First-principles data

SnHgNa2 (space group F-43m) by PBE → density of states within about 0.2 eV of the Fermi level 0.157 states/eV per atom, mean Fermi velocity 8.044 10⁵ m/s
ReW3Se6Te2 (space group Pmm2) by PBE+D3(BJ) → formation energy -0.30 eV per atom